First-principles data

We ran rev-vdW-DF2//r2SCAN+rVV10 on NH3 adsorbed on a full inhibitor layer of (dimethylamino)trimethylsilane (bound by SiMe3(NMe2) → SiC5H14N* + ½ H2; 2.0 per nm²) on bare W(110) (1.48 nm² cell) (remark: r2SCAN+rVV10 missed its lab check on layers' densities and losses; includes a rearrangement of the surface) and found that its ΔE_ads for the molecularly adsorbed state (negative = stable) is -0.32 eV.
When a C atom (bonded to O and 2 C, and to O of the surface) of intact adsorbed hexafluoroacetylacetone (enol) on pristine (-111) facet of m-ZrO2 (adsorbed at an areal density of 0.75/nm²) is calculated with PBEsol ΔSCF on r2SCAN+rVV10 geometries (remark: not checked against measurements; at best metastable, as a reacted form is lower), the XPS chemical shift of C 1s referenced to C bound to O and 2 C in gaseous Hhfac, with bond lengths to heavy atoms of 1.31, 1.36 and 1.52 Å is -0.57 eV.
When Al at the Σ5 (310)[001] symmetric tilt grain boundary in fcc Cu (substituting on the most compressed Cu site, one solute atom per 0.81 nm²) is calculated with r2SCAN (remark: this method missed its lab check), the solute segregation energy, referenced to a substitutional site in bulk Cu (negative values favour segregation) is 0.03 eV.
We ran r2SCAN+rVV10 on initially unpassivated platinum (111) surface with hydrogen adsorbed to an areal density of 1.2 atoms/nm² (0.80 nm² surface cell) (remark: r2SCAN+rVV10's magnetism here may be an artefact; this method missed its lab check on level shifts) and found that its vacuum level relative to the Fermi level is 5.74 eV and its work function change relative to the unmodified surface is -0.06 eV.
We ran PBE0-D3(BJ)//ωB97X-D3(BJ) on gaseous CoCl2(AsH3) (name: (arsine)dichlorocobalt) (remark: not checked against measurements) and found that its IP_vert is 9.22 eV, its vertical electron affinity (VEA) is 1.82 eV, its adiabatic electron affinity EA_ad is 2.00 eV and its vertical electron detachment energy of the anion is 2.23 eV.
We ran optB88-vdW//rev-vdW-DF2 on the surface reaction RhF6(ads) + AlCl2(ads) → RhF5(ads) + AlCl2F(ads) on Al/Rh-terminated RhAl(110) (remark: the same calculation in rev-vdW-DF2 missed its lab check; only an estimate, as no saddle converged; the top lies below the separated reactants or products) and found that its E_TS − E_IS, with the reactants adsorbed separately as the initial state is -1.38 eV.
When the reaction O-[C3H9Si]* + HfCl4 → O-HfCl3* + [C3H9Si]Cl at a full inhibitor layer of (dimethylamino)trimethylsilane (bound by SiMe3(NMe2) + H* → SiC3H9* + C2H7N; 2.8 per nm²) on amorphous SiO2 with 4.1 OH per nm² (1.45 nm² cell) is calculated with HSE06-D3(BJ)//r2SCAN+rVV10 (remark: not checked against measurements; one patch of a glass that a learned potential made; the slab has a lower form), the energy of the transition state with respect to the separated reactants is 0.83 eV, the activation energy E_a referenced to the adsorbed state is 1.49 eV, the reaction energy from the separated reactants to the adsorbed products is -0.95 eV and the ΔE, separated reactants → separated products is -0.23 eV.
We ran r2SCAN on a Mo atom (bonded to 2 O at 2.18 to 2.24 Å and 8 Mo at 2.64 to 3.22 Å; in the electrode's outer plane) in a stack of monoclinic HfO2(010) between Mo(110) electrodes (remark: one small model of the interface) and found that its q_Bader(Mo) in the ground state is 0.45 e.
When acetic acid adsorbed on Si(111), with one H on each top Si atom (coverage 0.87 per nm², reacted: C2H5O2 (with H from the surface, on Si)) is calculated with RPBE-D3//r2SCAN+rVV10 (remark: not checked against measurements; other products may be lower), the energy change on reactive adsorption of the gas-phase molecule (negative if exothermic) is -0.71 eV.
When Cl on O's site in amorphous In-Ga-Zn oxide (In:Ga:Zn = 5:1:6) (Fermi level at the conduction band minimum, against ½Cl2 and ½O2) is calculated with DD-PBE0 (remark: a learned potential made the glass; not checked against measurements; some sites trap no further electrons), the site-to-site variation (standard deviation) of ΔH_f for the defect with charge +1 is 0.38 eV.
We ran r2SCAN with spin–orbit coupling on L10 AgSbTe2 (r²SCAN geometry) (remark: without dispersion, so weakly bound layers or chains may lie too far apart; the lattice has imaginary phonons at 295 K in one or more functionals) and found that its ballistic-limit conductance per cross-sectional area, current crossing the (001) plane is 0.269 ×10¹⁵ S/m², its ballistic-limit conductance per cross-sectional area, current crossing the (100) plane is 0.389 ×10¹⁵ S/m², its ballistic-limit conductance per cross-sectional area, current crossing the (110) plane is 0.346 ×10¹⁵ S/m², its ballistic-limit conductance per cross-sectional area, current crossing the (101) plane is 0.387 ×10¹⁵ S/m² and its ballistic-limit conductance per cross-sectional area, current crossing the (111) plane is 0.366 ×10¹⁵ S/m².
We ran r2SCAN on the Si vacancy on Ni-terminated δ-Ni2Si(100) (unreconstructed surface, lowest-energy termination) (remark: not checked against measurements; its lowest form is Ni vacancy plus Ni on Si's site; a lower path may exist; uses lower magnetic states in which it wasn't relaxed) and found that its Vineyard prefactor for hopping across [010] is 420 THz and its absolute value of the imaginary vibrational frequency at the transition state, across [010] is 3.2 THz.